Calculated properties

Li5ScO4 (space group P2/m) was studied in r2SCAN, where its formation energy equals -2.46 eV/atom.
Rb2PaPu2S6 (space group C2/m) was studied in r2SCAN+rVV10, where its formation energy equals -1.94 eV/atom.
CaPt2GaSi (space group P4/nmm) was studied in r2SCAN, where its formation energy equals -1.01 eV/atom.
TlHSeO4 (space group P2_1/m) was studied in r2SCAN, where its formation energy equals -0.84 eV/atom.